Calculated properties

compound, case, theory, density of states within about 0.4 eV of the Fermi level [states/eV per atom]
A15 V3Pd, "tungsten incorporated on the palladium sublattice (W(Pd)), 1/8 substitution", HSE06, 0.719